Task: estimate the r2SCAN+rVV10 result for Ca,O-codoped wurtzite Al₀.₆₇Sc₀.₃₃N with 2.08% of the cation sites occupied by Ca and 2.08% of the anion sites by O (zero pressure, one Al₃₁Sc₁₆CaN₄₇O SQS).
Answer: mean Z*_⊥(Al), perpendicular to c 2.64 e, average Born effective charge of Al, ∥ c 2.75 e, mean Z*_⊥(Sc), perpendicular to c 3.00 e, average Born effective charge of Sc, ∥ c 3.27 e, mean Z*_⊥(Ca), perpendicular to c 2.24 e and average Born effective charge of Ca, ∥ c 2.23 e

Task: estimate the ωB97M-V/SMD//B3LYP-D4 result for the aqueous cleavage of the Ge-O bond of Ge(GeH3)3-OGeH3 (a cluster model of germanium's native oxide) by water (3 additional explicit water molecules, pure water, direct pathway without an adduct) (remark: this method missed its lab check).
Answer: ΔE_elec of the reactant complex vs. separated reactants -38.4 kJ/mol, electronic energy of the transition state relative to the separated reactants (Ge-O forms, Ge-O breaks and 4 H transfers) 59.9 kJ/mol and electronic energy of the post-reaction complex with respect to the separated reactants -33.1 kJ/mol

Task: estimate the r²SCAN result for interstitial Cl in amorphous In-Zn oxide (In:Zn = 1:3) (mean over sites, Fermi level at the conduction band minimum, against ½Cl2) (remark: a learned potential made the glass; not checked against measurements).
Answer: formation energy of the defect in the -1 charge state -0.35 eV

Q: What does transition-state theory on HSE06-D3(BJ)//r2SCAN+rVV10 give for the etch step (*Si)2(*SiCl)SnCl + Cl2(g) → (*Si)(*SiCl)SnCl2 + *SiCl (Cl2 breaking the Sn-Si back bond; Sn in place of the reacting Si atom) on Si(100)-(2×1), with one Cl on each dimer atom (1.18 nm² cell) (remark: r2SCAN+rVV10 missed its lab check on barriers; a higher saddle may lie on the way; a lower path may exist)?
A: The decadic logarithm of the barrier-crossing frequency per vacant site in s⁻¹ from the gas at 1 Torr and 25 °C is -7.2, the decadic logarithm of the barrier-crossing frequency per vacant site in s⁻¹ from the gas at 1 Torr and 250 °C is -3.2, the decadic logarithm of the barrier-crossing frequency per vacant site in s⁻¹ from the gas at 1 Torr and 600 °C is -1.0, the log base 10 of the per-second reaction rate constant of the adsorbed species at 25 °C is -0.6 and the log base 10 of the per-second reaction rate constant of the adsorbed species at 250 °C is 4.6.

Q: What does r2SCAN on HSE06 geometries give for a pair made of N at the O position and B at the Si position in low quartz (silicon(IV) oxide) (charge -1, spin 1/2, about C1 symmetry, nucleus: Si with 4 O at 1.58 to 1.63 Å, 3.71 Å from the atom with the most spin) (remark: the isotropic part lacks core polarization)?
A: The ²⁹Si isotropic hyperfine coupling constant is -2.31 MHz and the axial spin-dipolar term b of the ²⁹Si A-tensor (A∥ = a_iso + 2b) is -0.57 MHz.

Task: estimate the transition-state theory on rev-vdW-DF2//r2SCAN+rVV10 result for the reaction O-H* + MoCl5 → O-MoCl4* + HCl at a full inhibitor layer of aniline (bound by aniline + OH* → C6H6N* + H2O; 3.9 per nm²), less one molecule per cell, on amorphous Ta₂O₅ with 4.7 OH/nm² (surface cell area 1.27 nm², p = 10 Pa) (remark: not checked against measurements; one patch of a glass that a learned potential made; the adsorbed precursor is ionized, so this holds only at about one per cell; the slab has a lower form; with estimated vibrations).
Answer: log10 of the site-normalised net rate (s⁻¹) at 250 °C, parallel reactions not considered -1.3, log10 of the site-normalised net rate (s⁻¹) at 400 °C, parallel reactions not considered -1.1 and log10 of the site-normalised net rate (s⁻¹) at 550 °C, parallel reactions not considered -1.0

Q: What does r2SCAN+rVV10 give for the etch step CCl4(g) → CCl3 (near the surface, with no covalent bond to it) + Cl (on 1 Hf), where the CCl3 is held as a cation (CCl4 breaking its C-Cl bond) on pristine amorphous HfO₂ surface (1.19 nm² surface cell) (remark: not checked against measurements; one patch of a glass that a learned potential made)?
A: The activation barrier relative to the adsorbed state is 0.49 eV, the transition state energy with respect to the separated reactants is -0.41 eV, the backward reaction barrier is 0.08 eV and the effective barrier, defined as the largest rise from any state to a later state is 0.49 eV.

Q: What does HSE06 (partly with r2SCAN force constants) + T-matrix and Boltzmann transport give for Na at the Ga position in corundum-type gallium sesquioxide (charge state -2, free-carrier scattering neglected, defect concentration 1 × 10²⁰ cm⁻³, directionally averaged) (remark: the same calculation in r2SCAN missed its lab check on dopants that give free carriers; the defect's scattering is probably a little low)?
A: The phonon thermal conductivity degradation (T = 300 K) is 6.9 % and the additional thermal resistivity at 300 K is 5.0 m K/kW.

Q: What does harmonic transition-state theory on optB88-vdW//rev-vdW-DF2 give for the reaction CH4* → CH3* + H* on Rh(111) precovered with 7.9 CH3 per nm² (1.01 nm² cell) (remark: the same calculation in rev-vdW-DF2 missed its lab check on clean surfaces' barriers; the layer rearranges into a higher form than its reference, and a lower one may exist; the barrier may be too high, as the path starts above the reactants' lowest state; the search may have missed a lower arrangement of the layer)?
A: The log10 of the reverse rate constant in s⁻¹ at 300 °C, per site at unit coverages is 10.0.

Task: estimate the rev-vdW-DF2 result for subsurface interstitial O under the Cu(111) surface (the most weakly bound atom of an adsorbed layer of 5.9 O atoms/nm² (3 per cell), with the others left on the surface, most stable site up to 2.15 Å deep) (remark: a host atom moved far off its site).
Answer: maximum displacement d_max of any host atom in response to all O in the supercell 1.31 Å and energy needed to deform the host lattice to accommodate all O atoms in the cell 1.55 eV

Task: estimate the BEEF-vdW on rev-vdW-DF2 geometries result for an ordered monolayer of the phosphonic acid C11H25O3P (R-PO(OH)2 → RPO3H* + ½ H2, R = undecyl) on pristine TiN(100) (packing density 4.48 molecules/nm², 2 per supercell) (remark: not checked against measurements).
Answer: energy change per molecule on reaction of the gas with the uncoated surface (negative if energy is released) -3.30 eV and Φ_bare 3.14 eV

Q: What does ωB97M-V//ωB97X-D3(BJ) give for the gas-phase DEA channel Fe(CO)₂(NO) + e⁻ → Fe(CO)₂ + NO⁻ (remark: not checked against measurements; the double hybrid and the other functionals disagree; spin-contaminated)?
A: The 0 K thermochemical threshold energy is 1.83 eV.